First-principles data

SrNiCu2 [R3m] by GGA-PBEsol -> compression modulus 69 GPa
Ga2 S2 Te1 [I41md] by SG4 -> compression modulus 26 GPa